First-principles data

| compound | symmetry | system | theory | remark | result | lab value |
|---|---|---|---|---|---|---|
| Cd2AsBr | R-3m | on the lattice of Cd2AsI | DFT-PBE | - | calculated bandgap 0.00 eV | - |
| GeTe (germanium(II) telluride) | - | 2D sheet | DFT-PBEsol | without LO-TO splitting | maximum zone-center phonon frequency (no LO-TO splitting) 196 cm⁻¹ | - |
| WMn | Cmmm | +2.25% shear strain between [100] and [001] | DFT-PBE | - | total magnetic moment per atom 0.66 μB/atom | - |
| Al2NP | P3m1, no. 156 | - | PET-OMat-S (machine-learned potential) | - | lowest ω_opt(Γ) (< 0 if imaginary) 58.06 cm⁻¹ | - |
| NiZnZrO4 | C2, no. 5 | - | PBE+U | - | mean atomic volume 12.2 Å³ per atom | - |
| ordered MoS1.5Se0.5 | - | 2D sheet | DFT (LDA) | doubtful | E_vac − E_CBM 4.03 eV | - |
| KInSe2 | I-42d, no. 122 | - | PBEsol+D3(BJ) | - | electron band mass 0.27 m0 | - |
| rock-salt scandium(III) nitride | - | - | DFT-HSE06 | - | calculated bandgap 0.94 eV | band gap = 0.9 eV |
| TiBiRu2O6 | R3, no. 146 | - | vdW-DF-cx | - | calculated bandgap 0.00 eV | - |
| RuIrCo | P3m1, no. 156 | - | SevenNet-l3i5 (machine-learned potential) | - | Hill-averaged shear modulus GH 107.2 GPa; VRH Young's modulus 282.7 GPa; single-crystal elastic constant C11 509.0 GPa; single-crystal elastic constant C12 260.0 GPa; single-crystal elastic constant C13 106.1 GPa; single-crystal elastic constant C33 419.0 GPa | - |
| anatase hafnium(IV) oxide | - | - | DFT-PBE | without LO-TO splitting | maximum zone-center phonon frequency (no LO-TO splitting) 636 cm⁻¹ | HfO2 (monoclinic, P21/c): highest zone-centre phonon = 774 cm⁻¹ (highest Raman-active mode, Raman spectroscopy) |
| ScSb (scandium monoantimonide) | P63/mmc, no. 194 | - | DFT-PBE | - | Hill-averaged shear modulus GH 11.32 GPa; VRH Young's modulus 31.55 GPa; VRH Poisson's ratio 0.393 | - |